Calculated properties

bare (111)-oriented aluminum surface, ordered monolayer of the phosphonic acid C6H7O3P (R-PO(OH)2 → RPO3H* + ½ H2, R = phenyl), coverage 4.84 molecules nm⁻², 2 per surface cell; BEEF-vdW on rev-vdW-DF2 geometries (remark: this kind of calculation missed its lab check; such changes were mostly too negative; a thicker slab binds a little more weakly); work function shift ΔΦ on coating: -1.95 eV
clean rutile TiO<sub>2</sub> (110) surface, ordered monolayer of the thiol C7H8S (R-SH → RS* + H*, R = benzyl, H* on a surface anion), coverage 3.49 molecules nm⁻², 2 per surface cell; rev-vdW-DF2 (remark: this kind of calculation missed its lab check; sensitive to the slab's thickness; such changes were mostly too negative; protons moved, so the layer isn't quite the equation's product); Φ<sub>coated</sub> − Φ<sub>uncoated</sub> (step in E<sub>vac</sub> at zero band bending): -1.22 eV